Calculations on Pb4PtS4Se (space group R-3m) with DFT (PBEsol) yield a bulk elastic modulus of 71 GPa. With DFT (PBEsol), we obtain for Cd2Mg5O7 (space group R3m) a bulk elastic modulus of 112 GPa. With HSE12, we obtain for VWRhAg (space group Pmmm) a bulk elastic modulus of 247 GPa. With DFT (PBEsol), we obtain for Zr2GaN (space group R3m) a bulk elastic modulus of 154 GPa. Calculations on B2 rhodium aluminide (space group Pm-3m) with PET-OMAD-S (machine-learned potential) yield a bulk elastic modulus of 190 GPa. Calculations on Au2In2SnSb (space group R3m) with PET-OMAD-S (machine-learned potential) yield a bulk elastic modulus of 69 GPa. With DFT (PBEsol), we obtain for SrZnPdGe2 (space group I-4m2) a bulk elastic modulus of 80 GPa. Calculations on glaserite-type K1.5Na0.5MoO4 (space group P-3m1) with DFT (PBEsol) yield a bulk elastic modulus of 28 GPa. With rVV10, we obtain for LiScCl4 (space group P2/m) a bulk elastic modulus of 21 GPa. With DFT (PBEsol), we obtain for Ru3RhAl4 (space group Cmmm) a bulk elastic modulus of 218 GPa. Calculations on Sc2HfCdC (space group P4/mmm) with DFT (PBEsol) yield a bulk elastic modulus of 117 GPa. With DFT (PBEsol), we obtain for ordered Al0.5Ga0.5TaO4 (space group Cm) a bulk elastic modulus of 191 GPa.